Task: estimate the r2SCAN+rVV10 result for the reaction Ru(acac)2(CO)2 → Ru(acac)2(CO)* + CO (Ru(acac)2(CO)2 = bis(acetylacetonato)dicarbonylruthenium) on amorphous SiO2 with 4.1 OH per 100 Å² of surface (lateral cell area: 1.45 nm²) (remark: one patch of a glass that a learned potential made; the slab has a lower form).
Answer: Ru–O separation at the saddle point for the bond that forms 2.78 Å, dTS(Ru–C) of the bond cleaved in the reaction 2.89 Å and lower bound on the imaginary frequency along the reaction coordinate at the transition state 117 1/cm

Q: What does PW6B95-D3(BJ)//ωB97X-D3(BJ) give for the gas-phase abstraction Pt(CH3)2(cod) + Cl → Pt(cyclo[CH2CH2CHCHCH2CHCHCH])(CH3)2 + HCl (cod: 1,5-cyclooctadiene) (remark: the same calculation in ωB97M-V missed its lab check on transition metals' reaction enthalpies)?
A: The enthalpy of reaction at 298 K is -65.5 kJ/mol.

Task: estimate the optB88-vdW//rev-vdW-DF2 result for the Si-precovered (14.1 adatoms/nm²) mixed Co/Si termination of CoSi(100) with one H adatom added (simulation cell of 1.56 nm² in the surface plane) (remark: the same calculation in rev-vdW-DF2 missed its lab check on clean surfaces).
Answer: ΔEf (vs. H2(g)) -0.50 eV

Q: What does B3LYP-D4/C-PCM with no outer waters give for [Fe(C2H5N4)(OH)(H2O)4]³⁺(aq) (octahedral, sextet, ligand bound by 1 ring N, protonated at ring N ×2; ligand, in any protonation state: 3-amino-1,2,4-triazole)?
A: The highest normal-mode frequency (harmonic) is 3812 1/cm.

Q: What does HSE06//r2SCAN+rVV10 give for the reaction O(surface) + 2 HCl(g) → 2 Cl(surface) + H2O(g) on initially bare monoclinic HfO2(-111), after replacing 1.5 O per nm² by 2 Cl each (1.31 nm² cell) (remark: not checked against measurements)?
A: The average reaction energy from zero to this coverage is -1.94 eV and the average ΔE of reaction over the coverage range from 0.8 per nm² to the present coverage is -1.85 eV.

Q: What does ωB97M-V//r2SCAN+rVV10 give for NH3 adsorption complex on hydroxylated rutile SnO2(110) (4.7 terminal OH/nm², 4.7 bridging OH/nm²) (0.78 intact molecules per nm²) (remark: not checked against measurements; depends on the slab's thickness; at best metastable, as a reacted form is lower in r2SCAN+rVV10)?
A: The adsorption energy (negative if bound) is -0.51 eV.

Task: estimate the PBEsol on HSE06 geometries result for the H-N pair (H_i–N_O) in Si2N2O (space group Cmc21, No. 36) (charge +1, spin 1/2, about Cs symmetry, nucleus: Si with 1 O at 1.62 Å and 3 N at 1.72 to 1.73 Å, 3.84 Å from the atom with the most spin, mean of 2 alike) (remark: the isotropic part lacks core polarization).
Answer: ²⁹Si a_iso 2.08 MHz and ²⁹Si anisotropic hyperfine parameter b (with A∥ = a + 2b) -0.22 MHz

Q: What does PBE0-D3(BJ)//ωB97X-D3(BJ) give for the gas-phase dissociative electron attachment e⁻ + MoCp(CO)2(NO) → MoCp(CO)2⁻ + NO (remark: not checked against measurements)?
A: The thermochemical threshold Eth(0 K) is 1.87 eV.

Q: What does CCSD(T)//ωB97X-D3(BJ) give for the gas-phase dissociative ionization e⁻ + SiH3Et → SiH3⁺ + C2H5 + 2 e⁻ (remark: not checked against measurements)?
A: The thermochemical threshold Eth(0 K) is 11.66 eV.

Q: What does PBEsol give for a single F adatom on Pd(111)?
A: The shortest distance to an Pd atom at the transition state of the lowest-barrier hop is 2.23 Å, the height above the topmost atom of the clean surface at the saddle point of the lowest-barrier hop is 1.60 Å, the atoms-in-molecules (AIM) charge at the saddle point of the minimum-barrier hop is -0.59 e and the unsigned Hirshfeld spin moment of the adatom in the transition state for the easiest hop is 0.00 Bohr magnetons.

Task: estimate the DD-PBE0 result for an O vacancy with one H inside, in amorphous InGaO (cation ratio In:Ga = 3:1) (mean over sites, Fermi level at the conduction band minimum, against ½O2 and ½H2) (remark: a learned potential made the glass; not checked against measurements).
Answer: defect formation energy, q = +1 3.24 eV

Q: What does LAK on r2SCAN geometries give for an In atom (neighbours O at 2.05, 2.06, 2.11, 2.19 and 2.27 Å; nearest metal Ga at 3.24 Å; 4.85 Å from the defect) at an O vacancy holding two H (charge +1; as H2; the missing O was bonded to 1 In and 2 Ga; nearest metals Ga at 1.9 Å, Ga at 2.2 Å, In at 2.4 Å, Ga at 3.3 Å and Ga at 3.6 Å) in amorphous In-Ga oxide (In:Ga = 1:5) (remark: a learned potential made the glass; this form is never the stable one in HSE06)?
A: The spin-up minus spin-down s-electron count in the atomic PAW sphere is 0.005 electrons, the p component of the local spin magnetization in the PAW sphere is 0.002 electrons and the local d spin magnetization in the PAW sphere is 0.000 electrons.

Q: What does PBE0-D3(BJ) give for gaseous SbH2(NiPr2)?
A: The electric dipole moment is 0.77 D, the ε_HOMO is -6.01 eV, the theoretical HOMO-LUMO energy gap is 5.58 eV, the ZPVE is 546.6 kJ/mol, the standard molar entropy S°_m(298 K) is 447 J/(mol K) and the ω of the strongest IR band (harmonic) is 1873 1/cm.

Q: What does r2SCAN-D4//ωB97X-D3(BJ) give for HfCl3⁻ formation through loss of neutral NC4H8 in DEA to gaseous HfCl3(NC4H8) (ligand: pyrrolidino) (remark: not checked against measurements)?
A: The thermochemical threshold Eth(0 K) is 2.88 eV.

Q: What does r2SCAN give for a vacancy of Si next to interstitial H in zinc-blende SiGe (space group F-43m) (an ordered alloy, in its lowest form at each charge) (remark: not checked against measurements)?
A: The relaxation volume in charge state 0 is -5.7 Å3, the min. slope of formation energy vs. (001) biaxial tensile strain across orientational variants of the defect, charge 0 is 1 meV/%, the maximum dE_f/dε over defect orientations for biaxial tensile strain in the (001) plane, charge state 0 is 115 meV/%, the strain derivative of the defect formation energy for uniaxial stress along [110] (tensile strain positive), charge state 0, minimum over defect orientations is -19 meV/% and the strain derivative of the defect formation energy for uniaxial stress along [110] (tensile strain positive), charge state 0, maximum over defect orientations is 125 meV/%.

Q: What does HSE06 give for a near-interface N dangling-bond defect (N bonded to two Si) with additional H in Si4O5N2/Si(001) (distance from interface 2 into the amorphous Si4O5N2: 3.7 Å) (remark: one site in one model)?
A: The net spin magnetic moment in charge state 0 is 0.00 Bohr magnetons.

Q: What does LDA give for ZrO2:Ge (Pca2₁, Ge on 6.25% of cation sites) (film orientation (001), biaxial strain +1%, one Zr30Ge2O64 SQS, switching path: uniform, polar ↔ spacer layer swap) (remark: not checked against measurements)?
A: The ΔEsw (switching barrier) is 15.2 meV per formula unit, the total energy change on polarization reversal with the dopant configuration frozen is 0.0 meV per formula unit and the ferroelectric polarization Ps along c, half of the total reversal 2P_s is 43.8 μC/cm2.

Q: What does ωB97M-V//ωB97X-D3(BJ) give for the gas-phase dissociative ionization e⁻ + GeH2Me → GeHMe⁺ + H + 2 e⁻ (remark: not checked against measurements)?
A: The thermochemical threshold Eth(0 K) is 10.65 eV.

Q: What does HSE06 give for Tc replacing Zr (Tc_Zr) in monoclinic ZrO2 (global-minimum configuration found for each charge state) (remark: the supercell may bias an open shell's anisotropy; not checked against measurements)?
A: The slope of defect formation energy vs. (001) biaxial tensile strain, charge state -1, Fermi level at VBM is 5 meV/% and the dE_f/dε (uniaxial stress ∥ [100], tensile ε > 0, q = -1, EF = E_VBM) is -45 meV/%.

Task: estimate the r2SCAN ΔSCF on HSE06 geometries result for the mean line of the regular Si atoms inside the amorphous SiO2 in a stack of SiO2 film on the Si(110) substrate in model 2 (remark: one small model of the interface; the frozen core made Si's shifts 12% too large in test molecules; includes this model's interface dipole).
Answer: Si 2p CLS vs. mean BE inside the Si 4.12 eV

Task: estimate the HSE06-D3(BJ)//r2SCAN+rVV10 result for the etch step (*Si)2(*SiH)SiF + HF(g) → (*Si)2SiF2 + *SiH2 (HF breaking the Si-Si dimer bond; doped with As; As in place of a subsurface Si, two bonds from the site) on Si(100)-(2×1), with one H on each dimer atom (1.18 nm² cell) (remark: not checked against measurements; a state is metallic, and so sensitive to the k-mesh; for very heavy doping, and the dopant's effect is uncertain by about 0.1 eV; its electronic state is in doubt).
Answer: reaction energy from separated reactants to product -1.24 eV

Q: What does LC-ωPBE-D3(BJ)/SMD//B3LYP-D4 give for Si–Cl scission by aqueous OH⁻ in Si(OSiH3)2(OH)-Cl (cluster model for residual chlorine in SiO2) (with 3 extra water molecules treated explicitly, 1 mol L⁻¹ etchant, direct pathway involving no adduct) (remark: this method missed its lab check)?
A: The reactant-complex free energy at 25 °C, referenced to the free reactants is -27.0 kJ/mol, the ΔG(25 °C) for separated reactants → TS (Si–Cl cleavage with Si–O formation and 3 H transfers) is 25.9 kJ/mol and the ΔG of the product complex vs. separated reactants (25 °C) is -104.8 kJ/mol.

Q: What does harmonic transition-state theory on rev-vdW-DF2 give for the CHCHCHC(CH)CHC* + O* → CCHCHC(CH)CHC* + OH* step on the (0001) surface of Ru (remark: this method missed its lab check on barriers)?
A: The log10 of the forward rate constant in s⁻¹ at 200 °C, per site at unit coverages is -2.0, the log10 of the forward rate constant in s⁻¹ at 300 °C, per site at unit coverages is 0.7, the log10 of the forward rate constant in s⁻¹ at 400 °C, per site at unit coverages is 2.6 and the base-10 logarithm of the per-site reverse rate constant in s⁻¹ at 300 °C and unit coverages is 3.7.

Q: What does HSE06 on r2SCAN geometries give for slip on (101) with slip vector [10-1] in TiO2 (space group P42/mnm, No. 136) (interplanar spacing 0.76 Å at the slip plane) (remark: not checked against measurements; the crystal is soft or unstable, so it depends on the cell's height)?
A: The γus (normal relaxation only) is 2107 mJ/m².

Q: What does LAK give for a V_O in a stack of (010) m-HfO2 between W(110) electrodes (in monoclinic HfO2, 4.2 Å from the outermost electrode layer at interface 1, site with 3 Hf nearest neighbours, areal density 9.4×10¹³ cm⁻²) (remark: one site in one model)?
A: The Bader charge transfer from defect to electrode, in electrons gained by the electrode is 0.00.

Q: What does harmonic transition-state theory on optB88-vdW//rev-vdW-DF2 give for CH3C(O)CC(CH3)O* → CH3C(O)CC(CH2)O* + H* on Mo(110) (remark: the same calculation in rev-vdW-DF2 missed its lab check on barriers)?
A: The log10 k_fwd (s⁻¹) at 200 °C is 5.9, the log10 k_fwd (s⁻¹) at 300 °C is 7.0, the log10 k_fwd (s⁻¹) at 400 °C is 7.8 and the base-10 logarithm of the per-site reverse rate constant in s⁻¹ at 300 °C and unit coverages is 5.2.

Q: What does RPBE give for Al on Pt's site in PtSi (space group Pnma) (remark: not checked against measurements; the crystal distorts easily, so it may depend on the cell)?
A: The E_f − E_f,min for Al sites, Pt-rich limit bounded by zero native defect formation energy is 2.30 eV, the E_f − E_f,min for Al sites, Si-rich limit bounded by zero native defect formation energy is 1.15 eV and the formation energy relative to the most stable Al site, at the midpoint of the chemical potential range is 1.73 eV.

Task: estimate the a collision-limit estimate on ωB97M(2)//PBE0-D3(BJ) result for the gas-phase reaction Ni(PMe3)2 → Ni(PMe3) + PMe3 (remark: not checked against measurements; a ground state's spin is unsure).
Answer: log10(k∞,max/s⁻¹) at 200 °C -6.0, log10(k∞,max/s⁻¹) at 300 °C -1.7 and log10(k∞,max/s⁻¹) at 400 °C 1.3

Q: What does r2SCAN give for an O atom (bonded to 3 Ga; 3.75 Å from the defect) at interstitial H (charge -1; as a hydroxyl; nearest metals Ga at 2.0 Å, Ga at 2.5 Å, Ga at 2.5 Å, Ga at 3.1 Å and Ga at 3.7 Å) in amorphous Ga2O3 (remark: such values missed their lab check; a learned potential made the glass; metals trap two of the electrons, and in HSE06 such forms are almost never as stable as charge +1)?
A: The nuclear quadrupole coupling constant C_Q of ¹⁷O is 6.11 MHz and the quadrupolar asymmetry parameter ηQ is 0.22.

Task: estimate the G0W0 from r2SCAN + r2SCAN relaxation energies result for C replacing Ta (C_Ta) in B-Ta2O5 (space group C2/c, No. 15) (remark: the host's gap is unsure; the carriers probably lie mostly on the host's atoms; not converged with the cell's size; not checked against measurements).
Answer: triple donor level (3+/2+) above Ev 1.46 eV

Q: What does CCSD(T)//ωB97X-D3(BJ) give for gaseous MnOBr2 (name: dibromooxomanganese) (remark: not checked against measurements)?
A: The vertical electron detachment energy of the anion is 4.45 eV.

Q: What does HSE06-D3(BJ)//r2SCAN+rVV10 give for the reaction Ge-H* + TiCl4 → Ge-TiCl3* + HCl (ligand exchange on a hydrogen-ended surface) on Ge(100)-(2×1), with one H on each dimer atom (1.28 nm² cell) (remark: not checked against measurements)?
A: The forward reaction barrier from the adsorbed state is 1.28 eV, the ETS relative to separated reactants is 0.64 eV, the reverse reaction barrier relative to the adsorbed product state is 0.35 eV and the max(Ej − Ei) over all states i and later states j of the reaction path, including the desorbed state is 1.28 eV.